compound & case & theory & remark & shortest distance from the molecule's N to the surface's H [Å] & elongation of the molecule's most stretched Si-N bond on adsorption [%] & net Bader charge of the adsorbed molecule [e] \\
\hline
amorphous SiO$_{2}$ with 4.1 OH per 100 Å² of surface & (diethylamino)trimethylsilane adsorbed, 1.45 nm² cell & r²SCAN+rVV10 & one patch of a glass that a learned potential made; the slab has a lower form & 1.59 & 4 & 0.13 \\